formula; space group; case; functional; density of states within about 0.2 eV of the Fermi energy [states/eV per atom]
HfZrCN; Pmn2₁, orthorhombic; fixed HfMoCN cell; r2SCAN meta-GGA; 0.226